Computed values

We ran PBEsol on the band of the scissor of NH2 bonded to Si (7 modes per cell) at the reacting site before the step N-H* + HfCl4 → N-HfCl3* + HCl on NH2-terminated α-cristobalite SiO2(101) (4.9 NH2/nm²) (A_cell = 1.6 nm²) (remark: not checked against measurements; one of several forms of this termination; rough, from few k-points) and found that its in-plane IR intensity per cell (x + y) is 57 km/mol.